Simulation summary

With GGA-PBEsol, we obtain for a neutral Si_i center in tetragonal LaMg2Si2 (space group P4/mmm, no. 123) (40 atoms per supercell, pure elements as reference) a formation energy of 2.3 eV.